First-principles data

[LDA (VWN)] fluorite-type nickel disilicide(111), 9.3-Å-thick slab: electronic density of states near the Fermi level (within about 0.2 eV) = 0.348 states/eV per atom
[PBE] palladium, slab cut parallel to the (111) plane, about 13 Å thick, with ruthenium in place of the outermost palladium: electronic density of states near the Fermi level (within about 0.2 eV) = 1.643 states/eV per atom
[PBEsol] orthorhombic cobalt tetraboride [Pnnm]: electronic density of states near the Fermi level (within about 0.2 eV) = 0.434 states/eV per atom
[LDA] TiIrO4, slab cut parallel to the (100) plane, film thickness ca. 10 Å, Miller indices {110} in the underlying tetragonal lattice, Se substitution at the outermost O positions: electronic density of states near the Fermi level (within about 0.2 eV) = 0.609 states/eV per atom
[PBEsol] rhombohedral HfNi3(0001) [R-3m], 12.7-Å-thick slab: electronic density of states near the Fermi level (within about 0.2 eV) = 0.380 states/eV per atom
[PBEsol] tetragonal Li2GaPTe(110) [P4/mmm], 7.6-Å-thick slab (remark: doubtful): electronic density of states near the Fermi level (within about 0.2 eV) = 0.378 states/eV per atom
[PBE] orthorhombic copper diselenide [Pnnm]: electronic density of states near the Fermi level (within about 0.2 eV) = 0.498 states/eV per atom
[PBE] tetragonal Ta2V(110) [I4/mmm], 6.7-Å-thick slab: electronic density of states near the Fermi level (within about 0.2 eV) = 1.299 states/eV per atom
[optB88-vdW] monoclinic HfVS4 [C2/m]: electronic density of states near the Fermi level (within about 0.2 eV) = 0.485 states/eV per atom, degree of spin polarisation around EF = 81.63 %, largest local magnetic moment (spin contribution) = 1.000 μB
[LDA] orthorhombic TaWMo(010) [Fmm2], 9.2-Å-thick slab: electronic density of states near the Fermi level (within about 0.2 eV) = 0.728 states/eV per atom
[PBE] tetragonal GaSn(100) [I-4m2], 11.1-Å-thick slab: electronic density of states near the Fermi level (within about 0.2 eV) = 0.515 states/eV per atom
[revPBE] GaAl2 [I4/mmm], (001) surface, 5.9 Å film (remark: doubtful): electronic density of states near the Fermi level (within about 0.2 eV) = 0.495 states/eV per atom
[PBEsol] NiAs-type SnCu(10-10), 3.6-Å-thick slab: electronic density of states near the Fermi level (within about 0.2 eV) = 0.506 states/eV per atom
[PBE+D3(BJ)] monoclinic NbWS4 [Cm]: electronic density of states near the Fermi level (within about 0.2 eV) = 0.450 states/eV per atom
[PBEsol] orthorhombic NiCuO4(110) [Imma], 7.9-Å-thick slab: electronic density of states near the Fermi level (within about 0.2 eV) = 0.557 states/eV per atom, degree of spin polarisation around EF = -8.41 %, largest local magnetic moment (spin contribution) = 0.240 μB
[RPBE] pyrite-type palladium diselenide(001), 9.4-Å-thick slab: electronic density of states near the Fermi level (within about 0.2 eV) = 0.415 states/eV per atom
[PBEsol] tetragonal HfTi2N3(110) [I4/mmm], 4.3-Å-thick slab: electronic density of states near the Fermi level (within about 0.2 eV) = 0.498 states/eV per atom
[vdW-DF-cx] ThCr2Si2-type BaPd2As2: electronic density of states near the Fermi level (within about 0.2 eV) = 0.430 states/eV per atom
[PBE] rocksalt zirconium(III) nitride: electronic density of states near the Fermi level (within about 0.2 eV) = 0.337 states/eV per atom, average band velocity magnitude at EF = 10.10 10⁵ m/s
[PBEsol] B1 hafnium(III) nitride(001), 4.5-Å-thick slab: electronic density of states near the Fermi level (within about 0.2 eV) = 0.474 states/eV per atom
[r²SCAN] monoclinic RuIr(100) [C2/m], 13.2-Å-thick slab: electronic density of states near the Fermi level (within about 0.2 eV) = 1.010 states/eV per atom
[PW91] Co [Fm-3m], (111) surface, 4.1 Å film: electronic density of states near the Fermi level (within about 0.2 eV) = 0.807 states/eV per atom, degree of spin polarisation around EF = -60.01 %, largest local magnetic moment (spin contribution) = 1.750 μB
[PBEsol] tetragonal gallium(III) antimonide(100) [I-4m2], 10.9-Å-thick slab: electronic density of states near the Fermi level (within about 0.2 eV) = 0.369 states/eV per atom
[PBE] TaWGe2Si2, slab cut parallel to the (100) plane, roughly 8 angstroms thick, using the ordered phase's crystallographic axes, outermost germanium atoms replaced by carbon (remark: doubtful): electronic density of states near the Fermi level (within about 0.2 eV) = 0.526 states/eV per atom
[optB88-vdW] L12 TiPt3: electronic density of states near the Fermi level (within about 0.2 eV) = 0.439 states/eV per atom, average band velocity magnitude at EF = 2.545 10⁵ m/s
[PBEsol] Mn3Ir, slab cut parallel to the (0001) plane, thickness: approx. 8 Å: electronic density of states near the Fermi level (within about 0.2 eV) = 1.203 states/eV per atom
[r²SCAN] cubic palladium monosilicide(001) [P2_13], 4.9-Å-thick slab (remark: doubtful): electronic density of states near the Fermi level (within about 0.2 eV) = 0.218 states/eV per atom
[optB86b-vdW] monoclinic TaW3S8 [Cm], atomically thin sheet, 1-layer-thick film: electronic density of states near the Fermi level (within about 0.2 eV) = 0.309 states/eV per atom
[LDA] FeNiB2 [P21/m], (010) surface, 6.0 Å film (remark: doubtful): electronic density of states near the Fermi level (within about 0.2 eV) = 0.479 states/eV per atom
[PBE] orthorhombic AgCu2Sn [Ama2]: electronic density of states near the Fermi level (within about 0.2 eV) = 0.276 states/eV per atom
[PBEsol] MnPtSb [F-43m], (110) surface, 4.3 Å film: electronic density of states near the Fermi level (within about 0.2 eV) = 0.705 states/eV per atom, degree of spin polarisation around EF = 50.15 %, largest local magnetic moment (spin contribution) = 3.921 μB
[PBEsol] tetragonal WGeSi [I4mm]: electronic density of states near the Fermi level (within about 0.2 eV) = 0.160 states/eV per atom, average band velocity magnitude at EF = 4.934 10⁵ m/s